First-principles data

formula, space group, system, method, electron affinity χ [eV]
TiSiC2, P3m1, "(11-20) surface, 4.9 Å film", DFT (PBE), 3.79